Task: estimate the r2SCAN+rVV10 on rev-vdW-DF2 geometries result for an ordered monolayer of the alcohol C4H10O (R-OH → RO* + H*, R = butyl, H* on a surface anion) on bare MgO(100) (3.79 molecules per nm², 1 per cell) (remark: this kind of calculation missed its lab check; such changes were mostly too negative; protons moved, so the layer isn't quite the equation's product).
Answer: work function change upon coating (vacuum level shift, no band bending) -0.35 eV

Task: estimate the rev-vdW-DF2 result for an ordered monolayer of the phosphonic acid C11H26NO3P (R-PO(OH)2 → RPO3H* + H*, R = 11-aminoundecyl, H* on a surface anion) on pristine AlN(101̄0) (2.59 molecules/nm², 2 per cell) (remark: this kind of calculation missed its lab check; such changes were mostly too negative; protons moved, so the layer isn't quite the equation's product).
Answer: work function change upon coating (vacuum level shift, no band bending) 0.83 eV

Q: What does optB88-vdW on rev-vdW-DF2 geometries give for an ordered monolayer of the sulfonic acid C18H38O3S (R-SO3H → RSO3* + H*, R = octadecyl, H* on a surface anion) on wurtzite ZnO, clean (101̄0) surface (2.98 molecules/nm², 1 per cell) (remark: this kind of calculation missed its lab check; such changes were mostly too negative)?
A: The work function change upon coating (vacuum level shift, no band bending) is 0.03 eV.

Q: What does r2SCAN+rVV10 on rev-vdW-DF2 geometries give for an ordered monolayer of the thiol C10H5F17S (R-SH → RS* + ½ H2, R = 1H,1H,2H,2H-perfluorodecyl) on bare θ-TaN(0001), Ta termination (3.84 molecules/nm², 2 per cell) (remark: this kind of calculation missed its lab check; such changes were mostly too negative)?
A: The Φ_coated − Φ_uncoated is -0.27 eV.

Task: estimate the optB88-vdW on rev-vdW-DF2 geometries result for an ordered monolayer of the alkyne C6H10 (C-H* + R-C≡CH → C-CH=CHR*, R = butyl) on H-saturated diamond(111) with a single H bonded to each surface C atom (3.65 molecules/nm², 1 per cell) (remark: this kind of calculation missed its lab check; such changes were mostly too negative).
Answer: work function change upon coating (vacuum level shift, no band bending) -0.44 eV

Task: estimate the BEEF-vdW on rev-vdW-DF2 geometries result for an ordered monolayer of the thiol C6H6S (R-SH → RS* + ½ H2, R = phenyl) on pristine NiAl(110) (4.33 molecules/nm², 2 per cell) (remark: this kind of calculation missed its lab check; such changes were mostly too negative).
Answer: Φ_coated − Φ_uncoated -1.46 eV

Task: estimate the r2SCAN+rVV10 on rev-vdW-DF2 geometries result for an ordered monolayer of the sulfonic acid C18H38O3S (R-SO3H → RSO3* + H*, R = octadecyl, H* on a surface anion) on bare rutile SnO2(110) (4.66 molecules per nm², 2 per cell) (remark: this kind of calculation missed its lab check; sensitive to the slab's thickness; such changes were mostly too negative; not every molecule is bonded to the surface).
Answer: work function change upon coating (vacuum level shift, no band bending) -1.25 eV

Task: estimate the r2SCAN+rVV10 on rev-vdW-DF2 geometries result for an ordered monolayer of the thiol C2H6S (R-SH → RS* + H*, R = ethyl, H* on a surface anion) on uncoated rutile-phase TiO₂(110) (5.23 molecules/nm², 2 per cell) (remark: this kind of calculation missed its lab check; sensitive to the slab's thickness; such changes were mostly too negative; not every molecule is bonded to the surface; protons moved, so the layer isn't quite the equation's product).
Answer: work function change upon coating (vacuum level shift, no band bending) -0.18 eV